Calculated properties

Calculations on K5PH2 (space group P4/mmm) with PET-OMat-S+D3(BJ) (machine-learned potential) yield a volume of 32 Å³ per atom.